First-principles data

rev-vdW-DF2 run on SiH2I adsorbed on Si-terminated CoSi2(111) precovered with 5.4 Co per nm², 1.12 nm² cell finished: shortest Si–Co bond length between adsorbate and surface = 2.28 Å, shortest bond from adsorbate Si to surface Si = 2.75 Å, shortest H–Co bond length between adsorbate and surface = 1.66 Å, shortest I–Co bond length between adsorbate and surface = 2.61 Å, Si–H bond length in the adsorbate = 1.66 Å, Si–I bond length in the adsorbate = 2.65 Å
rev-vdW-DF2 run on SiH3Cl adsorbed on Co/Si-terminated CoSi(100) precovered with 1.9 (Cp) per nm², 1.56 nm² cell (remark: it may split as it lands) finished: shortest Si–Co bond length between adsorbate and surface = 2.22 Å, shortest H–Co bond length between adsorbate and surface = 1.54 Å, shortest Cl–Co bond length between adsorbate and surface = 2.37 Å, length of the longest Si-H bond within the adsorbed species = 1.84 Å, Si–Cl bond length in the adsorbate = 2.31 Å